{"compound": "amorphous InGaZnO₄ with a low mass density of 4.75 g cm⁻³", "system": "O atom (bonded to 2 Ga and 1 Zn; 3.95 Å from the defect) at an O vacancy (charge 0; the missing O was bonded to 2 In and 1 Zn; nearest metals In at 2.1 Å, In at 2.2 Å, Zn at 2.5 Å, Zn at 2.8 Å and Zn at 3.6 Å)", "method": "DFT-r2SCAN", "remark": "not checked against measurements; a learned potential made the glass; with the core hole its sign may differ", "initial-state O 1s binding-energy shift (relative to its element's mean in the defect-free film) [eV]": 0.30, "initial-state O 1s binding-energy shift (relative to the same atom without the defect) [eV]": -0.23}